{"formula": "Ga1 N1", "sg": "No. 186", "case": "ordered In-for-Ga substitution (1 per 2 Ga sites), WZ, GaInN₂ cell, P3m1, net charge 0, full In (0001) planes, pure shear on the (10-10)[-12-10] slip system, other σij relaxed", "xc": "r²SCAN", "length of the most stretched Ga–N bond at 17.5% shear strain [Å]": 2.106, "length of the most stretched Ga–N bond at 21% shear strain [Å]": 2.120, "length of the most stretched Ga–N bond at 24.5% shear strain [Å]": 2.133, "length of the most stretched Ga–N bond at 28% shear strain [Å]": 2.146, "length of the most stretched Ga–N bond at 31.5% shear strain [Å]": 2.160}